Simulation summary

Within RPBE//r2SCAN+rVV10, the reaction MoO2Cl* → MoO2* + Cl* (further dissociation; following MoO2Cl2 → MoO2Cl* + Cl*; the grafted Mo is bonded to three Ru of the surface) on pristine Ru(0001) surface (surface cell area 1.01 nm²) (remark: not checked against measurements) is found to have a reaction energy of 0.68 eV and a reaction energy (to the product, at the best site found) of 0.32 eV.

Within RPBE//rev-vdW-DF2, the reaction CNH2* → NH2* + C* on Ni/Si-terminated NiSi(010) (axes b < a < c) (remark: not checked against measurements) is found to have a reaction energy (each species adsorbed separately) of -0.27 eV.

C on Si's site next to S on Si's site in diamond cubic Si (Fd-3m) (charge +1, C3v symmetry, local vibrational mode: the only one, 2-fold degenerate) was studied in r2SCAN, where its harmonic wavenumber equals 726 cm-1, its harmonic wavenumber (64-site cell, one k-point) equals 725 cm-1 and its harmonic wavenumber (¹³C in place of ¹²C at the defect's C) equals 703 cm-1.

polar orthorhombic (Pca21) Hf0.5Zr0.5O2 with Sc on 6.25% of the cation sites and compensating vacancies on 1.56% of the O sites ((001) film at 0% biaxial strain, one quasi-random Hf15Zr15Sc2O63 cell) was studied in LDA (remark: not checked against measurements), where its mean static permittivity (at fixed strain) equals 22.6, its static permittivity normal to the film (at fixed strain) equals 23.7, its mean optical permittivity equals 5.28, its static permittivity along the long axis a (at fixed strain) equals 19.9, its static permittivity along b (at fixed strain) equals 24.2 and its static permittivity along the polar axis c (at fixed strain) equals 23.7.

B on O's site in MgAl2O4 spinel (Fd-3m) was studied in DD-RSH-CAM (remark: this charge state isn't settled), where its distance from the B atom to its nearest neighbour, O (charge +5) equals 1.36 Å, its displacement of the B atom from the lattice site (charge +5) equals 2.77 Å, its distance from the B atom to its nearest neighbour, O (charge +3) equals 1.39 Å, its displacement of the B atom from the lattice site (charge +3) equals 1.52 Å, its distance from the B atom to its nearest neighbour, O (charge +2) equals 1.52 Å and its displacement of the B atom from the lattice site (charge +2) equals 1.39 Å.

An O atom (neighbours Zn at 1.87 Å (which has 3 O), Zn at 1.95 Å (4 O), Ga at 2.04 Å (3 O); 2.96 Å from the defect) at an O vacancy (charge 0; the missing O was bonded to 1 In and 2 Ga; nearest metals Ga at 1.5 Å, In at 1.9 Å, Ga at 2.7 Å, Zn at 3.2 Å and Zn at 3.3 Å) in amorphous InGaZnO4 of low density (4.75 g/cm³) was studied in LAK ΔSCF on r2SCAN geometries (remark: not checked against measurements; a learned potential made the glass), where its core-level O 1s binding-energy shift (relative to its element's mean in the defect-free film) equals -0.07 eV.

Within optB86b-vdW on r2SCAN geometries, In on Al's site in NiAl (Pm-3m) (remark: not checked against measurements) is found to have a solution energy (against bulk In and bulk Al) of 1.56 eV.

Within r2SCAN+rVV10, a t-HfO2 (101) slab in vacuum (P42/nmc, 5 cation layers) (atomic oxygen chemisorbed as peroxide, 1 per side in each 45 Å² surface cell, axes of the 3.6 × 3.6 × 5.2 Å cell) (remark: not checked against measurements; the k-mesh can miss a band edge) is found to have an ionisation energy (mean of both faces) of 6.89 eV, an electron affinity (mean of both faces) of 3.14 eV and a computed band gap (counting any surface states) of 3.75 eV.